First-principles data

rev-vdW-DF2 gives a sheet of HPbOCl (space group C2/m) (1 layer) an out-of-plane distance between the outermost atoms of 3.985 angstrom, a length of lattice vector a of 4.059 angstrom and a cell parameter along the b axis of 10.54 angstrom.

GGA-PBE gives v_Ge (q = 0) (site 2 of 2) in a sheet of GeAsSe (supercell size: 24 atoms) an out-of-plane distance between the outermost atoms of 3.519 angstrom, an average nearest-neighbor outward relaxation at the defect site of -0.586 angstrom and a maximum host-atom displacement Δr_max of 2.134 angstrom.